DFT results

[SevenNet-0+D3(BJ) (machine-learned potential)] rhombohedral LiAg₃TiSeS₃ [R3m]: volume per atom = 23 Å^3/atom
[HISS] orthorhombic Ta₅Cu [Cmmm]: volume per atom = 17 Å^3/atom
[DFT-HSE06] orthorhombic Ir₅Pt [Cmmm]: volume per atom = 14 Å^3/atom
[r²SCAN+rVV10+SOC] monoclinic Na₂Pb₂S₃ [C2/m], uniaxial [001] strain of +1.5%: volume per atom = 28 Å^3/atom